First-principles data

When a (100)-oriented ZrCo2As2 surface (#129) (7.9-Å-thick slab) is calculated with MS0, the density of states within about 0.2 eV of the Fermi energy is 0.342 states/eV per atom, the near-EF spin polarization is 7.03 % and the highest spin magnetic moment among all atomic sites is 1.370 μB.

We ran rev-vdW-DF2 on Sn2GeBr6 (#162) and found that its conduction-band effective mass is 0.37 m_0.

We ran AM05 on the neutral silicon vacancy (VSi) (14-fold site) in ordered Zr0.5Ti0.5Ge0.5Si1.5 (#20) (relative to the pure elements, supercell of 36 atoms) (remark: doubtful: it includes the strain energy of another functional's geometry) and found that its defect formation energy is 2.8 eV.

When an ultrathin sheet of VSnPt2Se8 (#12) (1-layer slab) is calculated with HSE06 (remark: doubtful: it includes the strain energy of another functional's geometry), the ΔHf is -0.5 eV per atom.

When a (110)-oriented Nb2VMo surface (#225) (11.2-Å-thick slab) is calculated with HSE06 (remark: doubtful: it includes the strain energy of another functional's geometry), the surface energy γ is 2.6 J/m^2.

We ran r2SCAN on an aluminum atom occupying a mercury lattice site (AlHg) in ordered Hg0.25Zn0.75O (#31) (substituted fraction x = 1/4) and found that its energy of substitution is -6.2 eV.

We ran PBEsol on the (010) surface of Ge9C (Cm) (7.7 Å film) and found that its electron affinity χ is 4.5 eV.

We ran MACE-MPA-0 (machine-learned potential) on Fe substituting for Sb (site 2 of 3) in hexagonal Sb2Te (P-3m1) (1 in 24) (remark: doubtful: it includes the strain energy of another functional's geometry) and found that its energy of substitution is 0.9 eV.

When the (10-10) surface of LaNiAl4Ge2 (R-3m) (5.9 Å film) is calculated with HSE06, the calculated electronic band gap is 0.0 eV.

We ran HSE06 on a (110)-oriented Ba3Zn4Ge2 surface (#12) (4.1-Å-thick slab) (remark: doubtful: it includes the strain energy of another functional's geometry) and found that its surface energy γ is 0.5 J/m^2.

We ran r2SCAN on Al substituting for Si in SiGe (Pmmn) (1 in 16) and found that its a is 3.901 Å, its length of lattice vector b is 6.500 Å, its lattice parameter c is 6.795 Å, its ⟨d⟩ from the doped site to its 4 NNs is 2.444 Å and its change in average atomic volume is 0.795 %.

When a (100)-oriented distrontium cerium oxide surface (#55) (6.1-Å-thick slab) is calculated with PBEsol, the surface energy γ is 1.2 J/m^2.